Si, iridium substitutional (Ir_Si), charge 0, spin 1/2, about C3v symmetry, nucleus: Si with 4 Si at 2.35 to 2.36 Å, 3.95 Å from the atom with the most spin, mean of 3 alike; HSE (remark: the isotropic part lacks core polarization); ²⁹Si A-tensor principal component of least magnitude -34.4 MHz; ²⁹Si A-tensor principal component of second-largest magnitude -35.6 MHz; largest-magnitude principal value of the ²⁹Si hyperfine tensor -51.6 MHz